compound, space group, functional, mean Sc–neighbor distance (3 nearest neighbors) [Å], mean Y–neighbor distance (3 nearest neighbors) [Å]
Y7ScO4, C2, DFT (r2SCAN), 2.266, 2.416